Crystal, Space group, Theory, Computed band gap [eV]
BeBrCl, Ima2, DFT (LDA), 5.43